Simulation summary

According to HSE06 hybrid DFT, PZT 50/50 (Pb$_2$ZrTiO$_6$) [P4mm] has a calculated E$_{gap}$ of 3.47 eV. According to r²SCAN with the coupling to phonons, Ta$_3$Mo [Immm] has an electronic heat capacity coefficient γ$_{el}$ (r2SCAN functional) of 12.80 mJ/(mol K²). At the PBE0 level, Hf$_7$SiO$_{16}$ [P1] shows a volume of 11.2 A^3/atom. At the phonons at Γ and the response to a field (r²SCAN) level, CdSiP2 [I-42d] (temperature: 300, bands: hse06, carriers: holes, doping: 19) shows a static dielectric constant ε$_s$ (AMSET input) of 12.1 and a ħω_po of 38 meV. According to HSE06 hybrid DFT, Ba$_2$Sn$_3$O$_8$ [P6$_3$mc] has a phonon thermal conductivity along a at 300 K from the BTE with HSE06 force constants of 3.96 W/(m·K), a lattice thermal conductivity κ$_b$ at 300 K from HSE06 BTE calculations of 3.96 W/(m·K), a lattice thermal conductivity along the c axis at 300 K (BTE, HSE06) of 2.93 W/(m·K), a Λ at κ$_{cum}$/κ$_L$ = 0.5 (HSE06 phonon BTE, 300 K) of 31.6 nm, an orientation-averaged phonon thermal conductivity at 300 K excluding phonon-isotope scattering (BTE with the HSE06 hybrid functional) of 3.65 W/(m·K) and a proportion of heat-carrying phonon scattering due to 4-phonon interactions at 300 K (Peierls-Boltzmann equation, HSE06 hybrid functional) of 3.0 %. At the PBEsol+U+V (U and V by linear response) level, CaLaCrVO$_6$ [Pc] (element: V) shows a PBEsol+U+V band gap of 3.14 eV. According to r2SCAN meta-GGA, Sc10Tl4O3 [I4/mmm] has a ρ$_{calc}$ of 6.88 g/cc, an energy above the lowest-energy combination of other phases of 6 meV per atom, an atomisation energy per atom of 4.75 eV per atom and a DOS(E$_F$) of 0.64 per eV per atom. According to r2SCAN meta-GGA, a (130) slab of Ni$_3$RuSi$_2$ [Pmc2$_1$] (spin-unpolarized) has a specific surface energy of 2.32 J/m^2. According to r2SCAN meta-GGA, a (110) slab of germanium diselenide (GeSe$_2$) [Fdd2] has a specific surface energy of 0.26 J/m^2. At the r²SCAN+rVV10 level, Sr$_3$(BO$_3$)P [P6$_3$/mmc] shows a calculated direct band gap of 2.64 eV. At the r2SCAN meta-GGA level, Ba$_2$YCu$_2$CoO$_7$ [Pmmm] shows a bulk modulus K of 117 GPa. According to r2SCAN meta-GGA, Zr$_6$O$_2$N [Pnnm] has a ħω_p (r²SCAN) of 2.56 eV, a r2SCAN square-wire resistivity ρ (w = 8 nm, T = 300 K) of 58.1 micro-ohm cm, a r2SCAN electron-phonon resistivity at 77 K in the Ziman approximation of 7.68 micro-ohm cm, a Drude relaxation time at 300 K (r2SCAN) of 11.0 fs, a relative temperature coefficient of the electron-phonon resistivity, d(ln ρ)/dT, at 300 K of 0.394 % per K and a resistivity anisotropy ρ$_{max}$/ρ$_{min}$ (r2SCAN) of 2.18.